DFT results

Compound & Case & Theory & Remark & Result \\
\hline
isolated TiO$_2$(101) slab of 4 cation layers cleaved from bulk anatase (I41/amd) & 2×1 slab, coverage of 2 HF per 39 Å² on each face & one-shot HSE06 on r2SCAN+rVV10 orbitals and geometries & not checked against measurements; sensitive to the arrangement of H; one-shot gaps come out too wide in this compound; the k-mesh can miss a band edge & χ (bulk CBM, two-surface average) 4.49 eV \\
monoclinic (P21/c) ZrO2 with Bi on 18.8% of the cation sites and compensating vacancies on 4.69% of the O sites & stress-free, one quasi-random Zr26Bi6O61 cell & DFT-HSE06 & not checked against measurements & theoretical energy gap (counting any defect levels) 3.33 eV \\
otherwise H-saturated Si(110) surface & gain peak (mostly the symmetric Si-H stretch of SiH3 bonded to Si) in the infrared difference spectrum (after less before, reacting groups only, field normal to the surface, 20 cm-1 line width) of the step SiH3Cl(g) → SiH3* + Cl* (at two bonded surface atoms (bare Si and bare Si)), in-plane cell area of 1.3 nm² & r2SCAN+rVV10 & not checked against measurements; this method's intensities are noisy on Si and Ge, and weak ones by twofold or more; the product may have lower forms & infrared intensity per cell of a single line as high as the gain peak 18 km/mol \\
cleavage of the Y–O bond by H$_2$O$_2$ (O–O bond retained) in water for the Y(OH)$_2$(H$_2$O)-OY(OH)$_2$(H$_2$O) cluster model of Y$_2$O$_3$ & plus 3 explicit H2O, etchant conc. 1 M, route beginning with attachment of the incoming group to the metal & PBE0-D3(BJ)/SMD//B3LYP-D4 & this method missed its lab check; the change with temperature is unreliable; the metal has fewer neighbors than in many solids, so may react far more easily than its film; the metal may hold too few waters; ωB97M-V's barriers on metals are below measured ones; forms with a further bridge, which can be much lower, were left out & log₁₀(k$_{TST}$/s⁻¹) per bond (80 °C, [etchant] = 1 M) 6.2 \\
cyclo[CH(O)CH$_2$CHCHCHCH]* + O* → cyclo[CCHCH$_2$CH(O)CHCH]* + OH* on Ru(10$\bar{1}$5) & - & optB88-vdW//rev-vdW-DF2 & the same calculation in rev-vdW-DF2 missed its lab check & activation energy relative to the separately adsorbed reactants 1.46 eV \\
interstitially incorporated Ru in amorphous Si$_4$O$_5$N$_2$ & ensemble mean over amorphous models, lowest-energy site in each & r2SCAN+rVV10 on r2SCAN geometries & not checked against measurements; a learned potential made the glass; inside a band & (3+/2+) level relative to the valence band maximum -0.66 eV \\
amorphous HfO2 with 6.7 OH per nm² & reaction InMe3 → InMe2* + Me* (InMe3 = trimethylindium), 1.19 nm² cell, gas at 10 Pa & transition-state theory on optB88-vdW//r2SCAN+rVV10 & r2SCAN+rVV10 missed its lab check on sticking probabilities; one patch of a glass that a learned potential made; the saddle may be that of another motion; with estimated vibrations & log10(k/s⁻¹) from the adsorbed state at 250 °C 9.2 \\
an adlayer of Me-amd on Ni/Si-terminated NiSi(010) (axes b < a < c) & 1.73 nm² cell, Me-amd: N,N'-dimethylacetamidinate & rev-vdW-DF2 & not checked against measurements & adlayer formation energy per adsorbate at 0.6 nm⁻², from CH$_4$(g), NH$_3$(g) and H$_2$(g) 2.12 eV; adlayer formation energy per adsorbate at 1.2 nm⁻², from CH$_4$(g), NH$_3$(g) and H$_2$(g) 2.24 eV; adlayer formation energy per adsorbate at 1.7 nm⁻², from CH$_4$(g), NH$_3$(g) and H$_2$(g) 2.36 eV; adlayer formation energy per adsorbate at 2.3 nm⁻², from CH$_4$(g), NH$_3$(g) and H$_2$(g) 2.47 eV; adlayer formation energy per adsorbate at 2.9 nm⁻², from CH$_4$(g), NH$_3$(g) and H$_2$(g) 2.58 eV; adlayer formation energy per adsorbate at 3.5 nm⁻², from CH$_4$(g), NH$_3$(g) and H$_2$(g) 2.83 eV \\